Simulation summary

amorphous In-Ga-Zn oxide (In:Ga:Zn = 10:1:1), O atom (bonded to 3 In and 1 Zn; 2.90 Å from the defect) at an O vacancy (charge +2; the missing O was bonded to 2 In and 1 Ga; nearest metals Ga at 2.1 Å, In at 2.4 Å, In at 2.4 Å, Zn at 2.9 Å and In at 3.5 Å) / r²SCAN (remark: such values missed their lab check; a learned potential made the glass) / ¹⁷O quadrupolar coupling constant C_Q: -2.74 MHz / electric field gradient asymmetry parameter: 0.54
amorphous InZnO_x (In/Zn = 1/5), O atom (bonded to 4 Zn; 2.96 Å from the defect) at interstitial H (charge -1; as a hydroxyl; nearest metals Zn at 2.4 Å, Zn at 2.4 Å, Zn at 2.5 Å, Zn at 2.6 Å and Zn at 2.6 Å) / r²SCAN (remark: such values missed their lab check; a learned potential made the glass; it may ionize in a larger cell; metals trap two of the electrons, and in HSE06 such forms are almost never as stable as charge +1; includes a lasting rearrangement of the glass) / ¹⁷O quadrupolar coupling constant C_Q: -2.19 MHz / electric field gradient asymmetry parameter: 0.07
amorphous GaZnO_x (Ga/Zn = 1/5), O atom (bonded to 2 Ga and 1 Zn; 2.95 Å from the defect) at an O vacancy with one H 2.1 Å away (charge -1; as H on metal; the missing O was bonded to 1 Ga and 2 Zn; the metals nearest to the vacant site are Ga at 1.4 Å, Zn at 1.7 Å, Zn at 1.7 Å, Zn at 2.9 Å and Ga at 3.2 Å) / r²SCAN (remark: such values missed their lab check; a learned potential made the glass; metals trap two of the electrons, and in HSE06 such forms are almost never as stable as charge +1; the sign means little, as η is near 1) / ¹⁷O quadrupolar coupling constant C_Q: 3.84 MHz / electric field gradient asymmetry parameter: 0.93
amorphous GaZnO_x (Ga/Zn = 5/1), O atom (bonded to 3 Ga; to 2 Ga and 1 Zn without the defect; 3.24 Å from the defect) at an O vacancy (charge +2; the missing O was bonded to 3 Ga; nearest metals Ga at 2.1 Å, Ga at 2.6 Å, Ga at 2.7 Å, Ga at 2.9 Å and Ga at 3.8 Å) / HSE06 on r2SCAN geometries (remark: such values missed their lab check; a learned potential made the glass; includes a lasting rearrangement of the glass) / ¹⁷O quadrupolar coupling constant C_Q: 6.29 MHz
amorphous InGaO_x (In/Ga = 2/1), O atom (bonded to 2 In and 1 Ga at 1.85 to 2.14 Å) (the higher in coupling of 2 such), pristine, quenched model 4 / r2SCAN with semicore states (remark: such values missed their lab check; a learned potential made the glass) / ¹⁷O quadrupolar coupling constant C_Q: 4.84 MHz
amorphous InZnO_x (In/Zn = 1/2), O atom (bonded to 1 In and 2 Zn; 2.64 Å from the defect) at an O vacancy with two H 4.3 Å away (charge 0; as two H on metals; the missing O was bonded to 4 In; the metals nearest to the vacant site are In at 2.2 Å, In at 2.7 Å, In at 2.7 Å, In at 2.9 Å and Zn at 3.0 Å) / LAK on r2SCAN geometries (remark: such values missed their lab check; a learned potential made the glass; includes a lasting rearrangement of the glass) / ¹⁷O quadrupolar coupling constant C_Q: 3.81 MHz
amorphous In-Ga-Zn-O (In:Ga:Zn = 1:4:1), O atom (bonded to 2 Ga and 1 Zn; 2.56 Å from the defect) at interstitial H (charge -1; as H on metal; nearest metals Ga at 1.7 Å, Zn at 1.8 Å, Ga at 2.8 Å, Ga at 3.0 Å and Ga at 3.1 Å) / r²SCAN (remark: such values missed their lab check; a learned potential made the glass; usually not the lowest form at this charge; the sign means little, as η is near 1) / ¹⁷O quadrupolar coupling constant C_Q: 5.15 MHz / electric field gradient asymmetry parameter: 0.91
amorphous In-Ga-Zn-O (In:Ga:Zn = 2:3:1), O atom (bonded to 2 In and 1 Zn at 1.88 to 2.09 Å), pristine, quenched model 4 / LAK on r2SCAN geometries (remark: such values missed their lab check; a learned potential made the glass) / ¹⁷O quadrupolar coupling constant C_Q: 5.54 MHz
amorphous GaZnO_x (Ga/Zn = 2/1), O atom (bonded to 2 Ga and 1 Zn at 1.84 to 1.96 Å), pristine, quenched model 4 / r2SCAN with semicore states (remark: such values missed their lab check; a learned potential made the glass) / ¹⁷O quadrupolar coupling constant C_Q: 6.26 MHz
amorphous In-Ga-Zn-O (In:Ga:Zn = 1:1:2), O atom (bonded to 1 Ga and 2 Zn at 1.82 to 1.95 Å), pristine, quenched model 8 / r2SCAN with semicore states (remark: such values missed their lab check; a learned potential made the glass; the sign means little, as η is near 1) / ¹⁷O quadrupolar coupling constant C_Q: 4.78 MHz
amorphous GaZnO_x (Ga/Zn = 1/1), O atom (bonded to 1 Ga and 3 Zn; 3.60 Å from the defect) at an O vacancy (charge 0; the missing O was bonded to 2 Ga and 1 Zn; nearest metals Ga at 1.2 Å, Ga at 1.7 Å, Zn at 2.7 Å, Ga at 3.1 Å and Zn at 3.3 Å) / LAK on r2SCAN geometries (remark: such values missed their lab check; a learned potential made the glass) / ¹⁷O quadrupolar coupling constant C_Q: -3.51 MHz
amorphous In-Ga-Zn oxide (In:Ga:Zn = 3:1:1), O atom (bonded to 2 In and 1 Ga; 2.40 Å from the defect) at an O vacancy with one H 2.9 Å away (charge -1; as H on metal; the missing O was bonded to 2 In, 1 Ga and 1 Zn; the metals nearest to the vacant site are Ga at 1.4 Å, In at 2.0 Å, In at 2.2 Å, Zn at 2.4 Å and Ga at 3.2 Å) / LAK on r2SCAN geometries (remark: such values missed their lab check; a learned potential made the glass; the structure isn't a minimum in HSE06; it may ionize in a larger cell; metals trap two of the electrons, and in HSE06 such forms are almost never as stable as charge +1) / ¹⁷O quadrupolar coupling constant C_Q: 5.22 MHz